Calculated properties

Sc3Hf3FeAs2 (P-62m)
functional: r²SCAN
DOS at the Fermi level (SOC included): 0.60 per eV per atom